* gas-phase reaction Al(CH3)3 + SiH3OSiOSiH3 → Al(Si(CH3)(OSiH3)2)(CH3)2, second reactant: a molecular model of a twofold Si, which is a silylene; surface modeled: silica: ωB97M-V//ωB97X-D3(BJ) (remark: not checked against measurements; the new group bends back onto the metal, which a surface may not allow) ΔG of reaction at 300 °C and 1 bar -16.7 kJ mol⁻¹, ΔG of reaction at 400 °C and 1 bar 1.2 kJ mol⁻¹